We ran r2SCAN+D3(BJ) on the neutral In vacancy in InFrO2 [I-42d] (32-atom cell) and found that its total spin magnetic moment of the cell is 3 Bohr magnetons and its max. atomic spin moment m_s is 0.660 Bohr magnetons.
We ran r2SCAN+D3(BJ) on Hf-site Nb (site 1 of 2) in SnHfS4 [P3m1] (1 in 6) and found that its total spin magnetic moment of the cell is 1 Bohr magnetons and its max. atomic spin moment m_s is 0.597 Bohr magnetons.
We ran TM on Si-site Cd in zircon-type ZrSiO4 (1 in 6) and found that its total spin magnetic moment of the cell is 1.999 Bohr magnetons and its max. atomic spin moment m_s is 0.433 Bohr magnetons.
When Te-site Bi (site 5 of 7) in Zn2Cd5Te7 [R3m] (1 in 21) is calculated with r2SCAN+D3(BJ)-ATM (remark: doubtful: the moment doesn't fit the electron count, so bands are partly filled on this k-mesh), the total spin magnetic moment of the cell is 0.556 Bohr magnetons and the max. atomic spin moment m_s is 0.137 Bohr magnetons.
When Ga5TiIn3Sb9 [Cc] (far pair) is calculated with LDA (remark: doubtful: the moment doesn't fit the electron count, so bands are partly filled on this k-mesh), the total spin magnetic moment of the cell is 1.748 Bohr magnetons and the max. atomic spin moment m_s is 0.713 Bohr magnetons.
We ran LDA on the neutral Bi vacancy in BiAuSr [P6_3mc] (24-atom cell) (remark: doubtful) and found that its total spin magnetic moment of the cell is 0.084 Bohr magnetons and its max. atomic spin moment m_s is 0.004 Bohr magnetons.
We ran LDA on the neutral W vacancy in WMnN2 [P6_3/mmc] (32-atom cell) (remark: doubtful) and found that its total spin magnetic moment of the cell is 18.41 Bohr magnetons.
We ran r²SCAN on O-site N (site 2 of 2) in a sheet of MoO2Cl2 (12.5% N) and found that its total spin magnetic moment of the cell is 1 Bohr magnetons and its max. atomic spin moment m_s is 0.408 Bohr magnetons.
We ran r²SCAN on Ni-site Cr in trirutile Ta2NiO6 (25% Cr) (remark: doubtful: the moment doesn't fit the electron count, so bands are partly filled on this k-mesh) and found that its total spin magnetic moment of the cell is 8.667 Bohr magnetons and its max. atomic spin moment m_s is 2.752 Bohr magnetons.
When Ga-site Zn in Al2GaBN4 [I-4] (1 in 5) is calculated with N12, the total spin magnetic moment of the cell is 0.986 Bohr magnetons and the max. atomic spin moment m_s is 0.119 Bohr magnetons.
We ran r2SCAN+rVV10 on a neutral Se vacancy in YSeF [P4/nmm] (24-atom cell) and found that its total spin magnetic moment of the cell is 0.074 Bohr magnetons and its max. atomic spin moment m_s is 0.004 Bohr magnetons.
We ran HSE06 on Sb substituting for Te in Pb4S2SeTe [P4mm] (1 in 4) (remark: doubtful) and found that its total spin magnetic moment of the cell is 0.000 Bohr magnetons and its max. atomic spin moment m_s is 0.000 Bohr magnetons.
When a neutral Cl vacancy in RbMgIrCl6 [P312] (27-atom cell) is calculated with r2SCAN+D3(BJ)-ATM, the total spin magnetic moment of the cell is 1 Bohr magnetons and the max. atomic spin moment m_s is 0.616 Bohr magnetons.
When Zr-site vanadium in ZrBr2I2 [P-1] (1 in 6) is calculated with r2SCAN+rVV10, the total spin magnetic moment of the cell is 1 Bohr magnetons and the max. atomic spin moment m_s is 1.171 Bohr magnetons.
We ran r²SCAN on a neutral Te-on-At antisite (5-fold site) in Rb2TeAt6 [I4/m] (36-atom cell) and found that its total spin magnetic moment of the cell is 1 Bohr magnetons and its max. atomic spin moment m_s is 0.420 Bohr magnetons.
When Nb-site Lu in NbInO4 [P2/c] (25% Lu) is calculated with r²SCAN, the total spin magnetic moment of the cell is 2 Bohr magnetons and the max. atomic spin moment m_s is 0.593 Bohr magnetons.
When La-site Hf in CuLaO3 [Ama2] (1 in 6) is calculated with PBEsol+U, the total spin magnetic moment of the cell is 1 Bohr magnetons and the max. atomic spin moment m_s is 0.342 Bohr magnetons.
When Ta-site Mg in β-TaNO [P2_1/c] (1 in 8) is calculated with r²SCAN, the total spin magnetic moment of the cell is 1 Bohr magnetons and the max. atomic spin moment m_s is 0.274 Bohr magnetons.
We ran r²SCAN on S-site As (site 1 of 3) in beta-In2S3 (1 in 24) (remark: doubtful) and found that its total spin magnetic moment of the cell is 0.333 Bohr magnetons and its max. atomic spin moment m_s is 0.121 Bohr magnetons.
We ran LDA+U on vanadium-site Co in β-V2Zn2O7 (16.7% Co) and found that its total spin magnetic moment of the cell is 4 Bohr magnetons and its max. atomic spin moment m_s is 2.642 Bohr magnetons.
We ran N12-SX on S-site Br (5-fold site) in SnMn2S4 [Cmmm] (1 in 16) (remark: doubtful) and found that its total spin magnetic moment of the cell is 0.249 Bohr magnetons and its max. atomic spin moment m_s is 4.323 Bohr magnetons.
We ran r²SCAN on Zn-site Co in stannite ZnCu2SiTe4 (1 in 4) and found that its total spin magnetic moment of the cell is 3 Bohr magnetons and its max. atomic spin moment m_s is 2.286 Bohr magnetons.
We ran r²SCAN on Li substituting for Cu (site 1 of 3) in gamma-CuMoO4 [P-1] (1 in 6) and found that its total spin magnetic moment of the cell is 4 Bohr magnetons and its max. atomic spin moment m_s is 0.696 Bohr magnetons.
We ran PBEsol on the neutral Al vacancy (5-fold site) in Al4Y4O11 [Pm] (38-atom cell) and found that its total spin magnetic moment of the cell is 1 Bohr magnetons and its max. atomic spin moment m_s is 0.038 Bohr magnetons.